crystal	symmetry	case	functional	remark	specific surface energy [J/m²]
Ag8Hg16AuIn7Se32	P1	(001) surface	r2SCAN+rVV10	-	0.44
rhombohedral Bi<sub>3</sub>ScO<sub>6</sub>(10-11) slab	R-3	-	DFT (r2SCAN)	-	0.48
rhombohedral Bi<sub>6</sub>SbO<sub>12</sub>(10-10) slab	R-3	-	DFT (r2SCAN)	-	0.35
Ir2SnSb	Pmc21	(110) surface	r2SCAN+rVV10	-	1.59
orthorhombic Sc<sub>5</sub>Rh<sub>2</sub>Al<sub>4</sub>(170) slab	Pbam	-	DFT (r2SCAN)	-	1.71
monoclinic BaAs<sub>2</sub>O<sub>6</sub>(010) slab	C2/c	-	DFT (r2SCAN)	-	0.63
orthorhombic BaDyCuTe<sub>3</sub>(011) slab	Cmcm	-	r2SCAN+rVV10	-	0.51
Mg3Si4O10(O2)	Cc	(100) surface	DFT (r2SCAN)	may be polar	1.54
Tb2MgGa2	P4/mbm	(310) surface	DFT (r2SCAN)	-	1.27
monoclinic Zr<sub>2</sub>Ni<sub>7</sub>(110) slab	C2/m	NM calculation	DFT (r2SCAN)	-	2.45
tetragonal Mg<sub>2</sub>Nb<sub>5</sub>O<sub>9</sub>(001) slab	P4/mmm	-	DFT (r2SCAN)	-	0.45
monoclinic LuScTa<sub>2</sub>O<sub>8</sub>(11-1) slab	P2	-	DFT (r2SCAN)	-	1.17